Simulation summary

Compound & Symmetry & Functional & Bulk modulus K [GPa] \\
\hline
MgTiF₆ & Fm3̄m, #225 & PBE & 76 \\
A15 Zr₃Au & Pm3̄n, #223 & PBE & 119 \\